DFT results

| Compound | Space group | Functional | Remark | Heat of formation [eV per atom] |
|---|---|---|---|---|
| YSeO3F | P21/c | mBEEF | doubtful: it includes the strain energy of another functional's geometry | -2.66 |
| RuCu3Ni5 | Imm2 | HSE | doubtful: the cell isn't fully relaxed | 0.05 |
| GaAl4P2As3 | Imm2 | HSE | - | -0.63 |
| Ti3Nb3GeSi2 | P-62m | PET-MAD-S 1.6 (machine-learned potential) | - | -0.70 |
| Rb2PuO2Br4 | C2/m | MACE-MPA-0 (machine-learned potential) | - | -2.06 |
| Rb6Tl3AsP2 | C2 | GGA-PBEsol | - | -0.22 |
| Sc3Co2Zn | P4/mmm | r²SCAN | - | -0.32 |
| NaBi2NbO6 | P21/c | MACE-MPA-0 (machine-learned potential) | - | -1.96 |
| Pb3Sn2SeTe4 | Imm2 | LDA | doubtful: it includes the strain energy of another functional's geometry | -0.34 |
| NiRu8 | I4/mmm | GGA-PBEsol | - | 0.11 |
| Rb2CaZn2Se4 | C2/m | BEEF-vdW | doubtful: it includes the strain energy of another functional's geometry | -1.22 |
| Na2MgCoF6 | R3 | r²SCAN | - | -3.02 |